Crystal	Space group	Case	Functional	Result
Au3TaTe4	No. 215	temperature: 600, bands: hse06, carriers: holes, doping: 19	AMSET without the carriers' screening of phonons (r2SCAN's bands fitted to HSE06's, with spin-orbit coupling)	Seebeck coefficient with 10¹⁹ holes per cm³ at 600 K by AMSET 319 μV/K; peak power factor with holes at 600 K by AMSET 22.0 μW/(cm K²); peak power factor with holes at 600 K by AMSET along the best axis 22.0 μW/(cm K²); ratio of the best axis's peak power factor with holes at 600 K by AMSET to the worst axis's at that doping 1.0; peak figure of merit with holes at 600 K for an assumed lattice 0.84
Lu2NiB3C3Bi	No. 146	-	r²SCAN	density 7.83 g/cm³; energy above competing phases 154 meV/atom; cohesive energy 6.06 eV/atom